Computed values

methylated a-SiO₂ (SiOCH model) with 2.8 Si-CH₃ and 1.4 OH per nm², bis(acetylacetonato)dicarbonylruthenium adsorbed on a full inhibitor layer of acetic acid (bound by AcOH + OH* → C2H3O2* + H2O; 0.7 per nm²), simulation cell cross-section 1.45 nm²
functional: transition-state theory on HSE06-D3(BJ)//r2SCAN+rVV10
remark: not checked against measurements; crowded by its periodic images; one patch of a glass that a learned potential made; the slab may have a lower form; with estimated vibrations
Arrhenius activation energy of molecular desorption (250 °C): 0.96 eV
log10 of the rate constant of molecular desorption in s⁻¹ (150 °C): 7.3
log10 of the rate constant of molecular desorption in s⁻¹ (250 °C): 9.5
log10 of the rate constant of molecular desorption in s⁻¹ (350 °C): 10.9

amorphous HfO₂ with no terminating surface groups, tricarbonyl(trimethylenemethane)ruthenium adsorbed, simulation cell cross-section 1.19 nm²
functional: r2SCAN+rVV10
remark: one patch of a glass that a learned potential made; the adsorbed molecule has a nearly broken bond
molecular adsorption energy (negative if bound): -1.24 eV

clean Ir(111), reaction RuCp2 → C10H9Ru* + H* (by C-H scission; RuCp2 = bis(cyclopentadienyl)ruthenium), simulation cell cross-section 1.02 nm²
functional: optB88-vdW//r2SCAN+rVV10
remark: r2SCAN+rVV10 missed its lab check on barriers; a higher saddle may lie on the way; crowded by its periodic images; the adsorbed molecule has a nearly broken bond
activation barrier (from the adsorbed state): 1.48 eV

TiN(100) (clean surface), reaction [C8H17S]* + MoO2Cl2 → Cl* + [C8H17S]MoO2Cl* at a full inhibitor layer of 1-octanethiol (bound by OctSH → C8H17S* + ½ H2; 5.6 per nm²), less one molecule per cell,, 1.78 nm² surface unit cell, gas-phase pressure of 10 Pa
functional: transition-state theory on optB88-vdW//r2SCAN+rVV10
remark: not checked against measurements; from a constrained structure, not a true saddle; in the adsorbed product the ligand only bridges to the surface; other bonds change too; the reference layer relaxed to a lower form; the top may be a constrained point on the way into the layer; the top of the way in, as none of the reaction's own was located; with estimated vibrations
log10 of the reverse rate constant in s⁻¹ (400 °C): -3.4

H–Si(110) (every top-layer Si singly H-terminated), reaction Si-H* + Ru(dmbd)(CO)3 → Si-Ru(CO)3(dmbd·H)* (Ru(dmbd)(CO)3 = tricarbonyl(2,3-dimethylbutadiene)ruthenium), simulation cell cross-section 1.25 nm²
functional: HSE06-D3(BJ)//r2SCAN+rVV10
remark: not checked against measurements
reaction energy (from the separated reactants to the adsorbed products): 0.19 eV

a-Si₃N₄ with 4.3 F/nm² and 4.3 NH/nm², reaction Ru(dmbd)(CO)3 → RuC9H10O3* (in which the surface's Si-N bond parts; Ru(dmbd)(CO)3 = tricarbonyl(2,3-dimethylbutadiene)ruthenium), 1.16 nm² surface unit cell, gas-phase pressure of 10 Pa
functional: transition-state theory on rev-vdW-DF2//r2SCAN+rVV10
remark: this method missed its lab check on sticking probabilities; its edge-sharing tetrahedra may be unusually reactive; one patch of a glass that a learned potential made; the product can fall back, so it assumes a further step that takes 1 s; the slab has a lower form; with estimated vibrations
log10 of the net rate per site in s⁻¹, ignoring competing reactions (150 °C): -18.4
log10 of the net rate per site in s⁻¹, ignoring competing reactions (250 °C): -15.4
log10 of the net rate per site in s⁻¹, ignoring competing reactions (350 °C): -13.7
log10 of the net rate per site in s⁻¹, ignoring competing reactions (450 °C): -13.8

bare Cu(111), reaction [C8H17O3P]H* + Ru(EtCp)2 → [C8H17O3P]Ru(EtCp)* + EtCpH (Ru(EtCp)2 = bis(ethylcyclopentadienyl)ruthenium) at a full inhibitor layer of octylphosphonic acid (bound by OctPO3H2 → PC8H18O3* + ½ H2; 5.4 per nm²), 1.48 nm² cell
functional: optB88-vdW//r2SCAN+rVV10
remark: not checked against measurements; from a constrained structure, not a true saddle
transition-state energy (relative to the separated reactants): 10.87 eV
activation barrier (from the adsorbed state): 11.51 eV

H-capped germanium (100)-(2×1) surface, one H on each atom of the dimers, reaction Ge-H* + aniline → Ge-NHPh* + H2, 1.28 nm² surface unit cell, gas-phase pressure of 10 Pa
functional: transition-state theory on r2SCAN+rVV10
remark: this method missed its lab check on sticking probabilities; a lower path may exist; with estimated vibrations
log10 of the net rate per site in s⁻¹, ignoring competing reactions (150 °C): -20.0
log10 of the net rate per site in s⁻¹, ignoring competing reactions (250 °C): -16.3
log10 of the net rate per site in s⁻¹, ignoring competing reactions (350 °C): -13.8
log10 of the net rate per site in s⁻¹, ignoring competing reactions (450 °C): -11.9

amorphous MoO3 with 4.1 OH per nm² (a model of molybdenum's native oxide), carrying the product of Mo(cht)(CO)3 → Mo(cht)(CO)2* + CO, reaction Mo(cht)(CO)2* + H2 → MoH(cht)(CO)2* + H* (with that H on an atom that held the fragment), 1.46 nm² surface unit cell, gas-phase pressure of 10 Pa
functional: transition-state theory on r2SCAN+rVV10
remark: not checked against measurements; a higher saddle may lie on the way; a lower path may exist; a spin crossing wasn't calculated; one patch of a glass that a learned potential made; the adsorbed and transition states count from slightly different forms of the surface; the precursor's own reaction is doubtful; the product can fall back, so it assumes a further step that takes 1 s; the reference surface relaxed to a lower form; the surface rearranged as it relaxed; with estimated vibrations
log10 of the net rate per site in s⁻¹, ignoring competing reactions (150 °C): -16.0
log10 of the net rate per site in s⁻¹, ignoring competing reactions (250 °C): -12.2
log10 of the net rate per site in s⁻¹, ignoring competing reactions (350 °C): -9.8
log10 of the net rate per site in s⁻¹, ignoring competing reactions (450 °C): -9.4

wurtzite CoO(0001) with 5.7 bridging OH per nm² (a model of native cobalt oxide), reaction Mo(C6H6)2 → Mo(C6H6)* + C6H6, 1.40 nm² surface unit cell, gas-phase pressure of 10 Pa
functional: transition-state theory on rev-vdW-DF2//r2SCAN+rVV10
remark: this method missed its lab check on sticking probabilities; a lower path may exist; a structure isn't fully relaxed; this method nearly closes the oxide's gap
log10 of the net rate per site in s⁻¹, ignoring competing reactions (150 °C): -2.6
log10 of the net rate per site in s⁻¹, ignoring competing reactions (250 °C): -2.1
log10 of the net rate per site in s⁻¹, ignoring competing reactions (350 °C): -1.7
log10 of the net rate per site in s⁻¹, ignoring competing reactions (450 °C): -1.4

AlN(0001), with NH2 on three in four of the top Al atoms and NH3 on the rest, carrying the product of N-H* + RuCp2 → N-Ru(C5H5)* + CpH, reaction Ru(C5H5)* + H2 → RuH* + CpH, 1.00 nm² surface unit cell, gas-phase pressure of 10 Pa
functional: transition-state theory on optB88-vdW//r2SCAN+rVV10
remark: not checked against measurements; a structure isn't fully relaxed; the polar slab has an unscreened field; the reference surface relaxed to a lower form
Arrhenius activation energy of desorption of the gaseous product (250 °C): 2.19 eV
log10 of the rate constant of desorption of the gaseous product in s⁻¹ (250 °C): -3.1

clean Mo(110), reaction Mo(CO)6 → Mo(CO)5* + CO* at a full inhibitor layer of acetic acid (bound by AcOH → C2H3O* + O* + ½ H2; 3.9 per nm²), less one molecule per cell,, 1.54 nm² surface unit cell, gas-phase pressure of 10 Pa
functional: transition-state theory on optB88-vdW//r2SCAN+rVV10
remark: not checked against measurements; from a constrained structure, not a true saddle; no saddle was found; with estimated vibrations
log10 of the forward rate per site in s⁻¹, ignoring the reverse reaction (250 °C): 4.2

clean W(110), tris(dimethylamino)silane adsorbed on a full inhibitor layer of butanethiol (bound by BuSH → C4H9S* + ½ H2; 6.1 per nm²), less one molecule per cell,, simulation cell cross-section 1.48 nm²
functional: r2SCAN+rVV10
remark: the reference layer relaxed to a lower form
shortest distance from the molecule's H to an inhibitor's H: 2.26 Å
height of the precursor's Si above the undisturbed layer's top heavy atom: 3.1 Å
net Bader charge of the adsorbed molecule: 0.01 e

clean Ru(0001), reaction [C2H5S]* + Ru(tmm)(CO)3 → [C2H5S]Ru(tmm)(CO)2* + CO (Ru(tmm)(CO)3 = tricarbonyl(trimethylenemethane)ruthenium) at a full inhibitor layer of diethyl sulfide (bound by Et2S → C2H5S* + C2H5*; 2.5 per nm²), simulation cell cross-section 1.57 nm²
functional: rev-vdW-DF2//r2SCAN+rVV10
remark: not checked against measurements
reaction energy (from the separated reactants to the adsorbed products): -0.19 eV

amorphous Al₂O₃ surface with 7.2 F atoms per nm², reaction HfCl4 → HfCl3* + Cl* at a full inhibitor layer of aniline (bound by aniline → aniline*; 0.9 per nm²), simulation cell cross-section 1.11 nm²
functional: r2SCAN+rVV10
remark: not checked against measurements; one patch of a glass that a learned potential made; the slab has a lower form
transition-state energy (relative to the separated reactants): -1.21 eV
activation barrier (from the adsorbed state): 0.23 eV
shift of the transition-state energy by the inhibitor (inhibited less uninhibited surface, each at its best site): 0.20 eV

Si₀.₅Ge₀.₅(100) surface in which each Si–Ge dimer has OH on Si and H on Ge, with the OH alternating between the two sides of the row, HfCl4 adsorbed on a full inhibitor layer of (dimethylamino)trimethylsilane (bound by SiMe3(NMe2) + H* → SiC3H9* + C2H7N; 3.3 per nm²), 1.22 nm² surface unit cell, gas-phase pressure of 10 Pa
functional: transition-state theory on HSE06-D3(BJ)//r2SCAN+rVV10
remark: not checked against measurements; one random arrangement of the alloy; with estimated vibrations
log10 of the equilibrium fractional coverage by the intact molecule, ignoring reactions (250 °C): -9.3